Computed values

When Ta3WN4 (P-6m2) is calculated with HSE06, the K_0 is 384 GPa. We ran PBEsol on BaSr2BPO3 (P63mc) and found that its K_0 is 54 GPa.